Calculated properties

* MnFe₃Si₄ (R3): PBEsol volume 11 Å³/atom
* KCoSe₂ (C2/c): PBEsol (remark: not the ground state) volume 24 Å³/atom
* chalcopyrite ZnSiP2 (I-42d): N12 volume 18 Å³/atom
* AgZn₅Ga₄ (R-3m): PBEsol volume 16 Å³/atom